- Zr2AgZn6 (P6/mmm, no. 191), neutral Zr vacancy (V_{Zr}), relative to the pure elements, supercell of 27 atoms: TPSS (remark: doubtful: it includes the strain energy of another functional's geometry) defect formation energy 2.68 eV
- Mo4SSe3Te4 (P1, no. 1), neutral Te vacancy (V_{Te}) (site 4 of 4), relative to the pure elements, supercell of 24 atoms: rVV10 (remark: doubtful: it relaxed to a cell whose proportions differ from the given one's by over 8%) defect formation energy 1.97 eV
- Ag2CuSiS4 (I-4, no. 82), neutral Cu-on-Si antisite (Cu_{Si}), relative to the pure elements, supercell of 32 atoms: r²SCAN defect formation energy 2.61 eV
- BaCaTa2O6 (P4/mmm, no. 123), neutral Ca vacancy (V_{Ca}), relative to the pure elements, supercell of 40 atoms: PBEsol (remark: doubtful) defect formation energy 0.67 eV
- In7GaP4As4 (Pmm2, no. 25), neutral O interstitial defect (O_{i}), relative to the pure elements, supercell of 32 atoms: PBEsol defect formation energy -1.42 eV
- Y3Cu9Al2 (C2/m, no. 12), neutral Al-on-Cu antisite (Al_{Cu}) (10-fold site), relative to the pure elements, supercell of 28 atoms: HSE06 (remark: doubtful: it includes the strain energy of another functional's geometry) defect formation energy -0.53 eV
- Y5Ir2In4 (Pbam, no. 55), neutral In-on-Ir antisite (In_{Ir}), relative to the pure elements, supercell of 44 atoms: r²SCAN defect formation energy 1.12 eV
- HfAuAg (P4/nmm, no. 129), neutral Ag-on-Au antisite (Ag_{Au}), relative to the pure elements, supercell of 24 atoms: PET-OMat-S (machine-learned potential) defect formation energy 0.77 eV
- BaCaSn2O6 (Pmn2_1, no. 31), neutral O vacancy (V_{O}) (site 2 of 4), relative to the pure elements, supercell of 40 atoms: AM05 (remark: doubtful: it includes the strain energy of another functional's geometry) defect formation energy 3.95 eV
- CaMgZn2Al2 (P-3m1, no. 164), neutral Ca-on-Mg antisite (Ca_{Mg}), relative to the pure elements, supercell of 36 atoms: r²SCAN defect formation energy -0.13 eV
- MgFeRhPt (F-43m), neutral Mg-on-Fe antisite, 32-atom cell, from the pure elements: MACE-MPA-0 (machine-learned potential) defect formation energy -1.36 eV
- Ir2Al3 (P-3m1, no. 164), neutral Ir vacancy (V_{Ir}), in the aluminum-rich limit, using a cell of 45 atoms: SCAN+rVV10 (remark: doubtful: it includes the strain energy of another functional's geometry) defect formation energy -0.43 eV
- AuCu2GaS4 (I-42m), neutral S-on-Au antisite, 32-atom cell, from the pure elements: r²SCAN defect formation energy 1.35 eV
- Ga8N7P (Cm, no. 8), neutral N vacancy (V_{N}) (site 1 of 5), relative to the pure elements, supercell of 32 atoms: PET-OMAD-S (machine-learned potential) defect formation energy 2.36 eV
- La6SiGe2Se3 (C2/m, no. 12), neutral La vacancy (V_{La}) (next to 1 Ge, 3 Se and 2 Si), relative to the pure elements, supercell of 36 atoms: PBEsol defect formation energy 5.17 eV
- Cr4GeSe8 (F-43m, no. 216), neutral Cr vacancy (V_{Cr}), relative to the pure elements, supercell of 26 atoms: PBEsol defect formation energy 1.77 eV